At the r2SCAN+rVV10 with HSE06 band edges level, BaB2Se6(001)/ZnSe(110) shows a valence-band edge of BaB2Se6 above that of ZnSe of 0.154 eV and a conduction-band edge of BaB2Se6 above that of ZnSe of 0.402 eV.
According to r2SCAN+rVV10, NaF(100) covered by NaBr(100) has a work of separation of 0.221 J/m², a minimum interfacial distance of 2.43 angstrom and an interface dipole of 0.548 eV.
At the r2SCAN+rVV10 level, ZrN(100)/monolayer SnSe2 (remark: the sheet didn't stay whole) shows an energy per unit area to separate the interface into unrelaxed slabs of 2.24 J/m², an interfacial separation d_int of 2.68 angstrom, a work function Φ of the contact of 2.22 eV and a vacuum level with the sheet relative to that without it of 2.76 eV.
According to r2SCAN+rVV10 with HSE06 band edges, CsBr(110)/AlF3(10-14) has a valence-band edge of CsBr above that of AlF3 of 6.24 eV and a conduction-band edge of CsBr above that of AlF3 of 1.06 eV.
According to r2SCAN with HSE06 band edges, IrRu on amorphous ZrO2 (remark: a learned potential made the glass; doubtful) has a hole barrier height of 3.23 eV.
According to r2SCAN+rVV10, Pnma GeSe(001) on F-43m BN(110) has a work of separation of 0.437 J/m², a minimum interfacial distance of 2.23 angstrom and an interface dipole of -0.646 eV.
At the r2SCAN+rVV10 with HSE06 band edges level, P21/m Ta2Se3(10-1) on P-4m2 InGaP2(100) [zincblende (110)] (remark: this method failed a lab check: a barrier's change between two metals on one substrate) shows an electron barrier height of 0.935 eV and a hole barrier height of 0.845 eV.
At the r²SCAN level, a Pb3Cr gate electrode on a-Al2O3 (remark: a learned potential made the glass) shows a Φm,vac (separated metal slab) of 3.89 eV and a work per unit area to separate the interface without relaxation of 0.250 J/m².